- H-decorated O vacancy near the interface of amorphous HfO2 on amorphous Al2O3, z = 0.1 Å into amorphous Al2O3, with z = 0 at interface 1: hybrid DFT (HSE06) (remark: one site in one model; a lower structure may be missing; the passivant doesn't stay bonded at the defect; its depth differs with its charge; not checked against measurements) detachment energy of hydrogen as a free atom when the Fermi level lies at the valence band edge of amorphous HfO2 5.60 eV, hydrogen binding energy (positive when bound, relative to the free atom) for a midgap Fermi level in amorphous HfO2 2.82 eV